crystal; system; method; remark; result
isolated slab with 6 metal-atom layers built from bulk P42/nmc HfO₂ in the (110) orientation; indexed on a 3.6 × 3.6 × 5.2 Å cell, with 2 H2O taken up on each face per 26 Å² cell; r²SCAN+rVV10; "not checked against measurements; it may have no barrier to the lower form; sensitive to the arrangement of H; only metastable; the k-mesh can miss a band edge"; "ionization energy averaged over both surfaces 5.89 eV; Eea averaged over the two sides 0.70 eV; calculated energy band gap (counting any surface states) 5.2 eV"
a free-standing (-101) film of 8 cation layers cut from monoclinic (P21/c) ZrO2; at +3% biaxial strain, bare; HSE06 on r²SCAN+rVV10 geometries; "this method missed its lab check; the k-mesh can miss a band edge"; ionization energy from the bulk VBM averaged over both surfaces 7.17 eV
slab model of the orthorhombic Pca21 Hf₀.₅Zr₀.₅O₂ (111) surface (free-standing, 3 cation layers); polar axis c, Hf and Zr in alternate planes, with 4 × (O replaced by 2 F) on each face per 45 Å² cell; one-shot HSE06 on r²SCAN+rVV10 orbitals and geometries; "this method missed its lab check; it may have no barrier to the lower form; only metastable; the k-mesh can miss a band edge"; "ionisation energy I from bulk Ev at the surface with positive bound charge 9.92 eV; ionisation potential from the bulk valence band maximum at the negatively polarised face 9.74 eV"
freestanding MgO thin film with (100) surfaces and 12 cation layers derived from the Fm-3m rocksalt structure; bare; one-shot HSE06 on r²SCAN+rVV10 orbitals and geometries; "this method missed its lab check; the k-mesh can miss a band edge"; ionization energy from the bulk VBM averaged over both surfaces 6.22 eV